Calculated properties

DFT (PBEsol) predicts that thallium zinc fluoride (Tl$_{2}$ZnF$_{4}$) in I4/mmm, no. 139 has a hole mass (harmonic mean over directions) of 1.613 m_e, a median energy of the optical transitions of 7.062 eV, a shear modulus (Hill average) of 7.56 GPa, a Young's modulus (Hill average) of 21.54 GPa and an elastic constant C11 of 80.37 GPa.
vdW-DF-C09 predicts that rhombohedral AlBiO$_{3}$ has a hole mass (harmonic mean over directions) of 1.664 m_e.
PBEsol+D3(BJ) gives C22H32Se4 in P-1 a hole mass (harmonic mean over directions) of 1.493 m_e.
r2SCAN+D3(BJ) gives CaSbSe$_{3}$ in R$\bar{3}$, no. 148 a hole mass (harmonic mean over directions) of 1.281 m_e.